Simulation summary

Crystal, Symmetry, Method, Remark, Result
YCuIn5 intermetallic, P4/mmm, HSE06 hybrid DFT, -, atomic volume 23 Å3/atom
InAsS4, I-4, TM, doubtful, harmonic average of the effective mass of holes over crystal directions 0.905 mₑ
Pt10SiGe, P-1, HSE06 hybrid DFT, -, enthalpy of formation -0.3 eV per atom
AgAu2Cu5 intermetallic, Cmmm, vdW-DF-cx, -, density of states within about 0.4 eV of the Fermi energy 0.278 states/eV per atom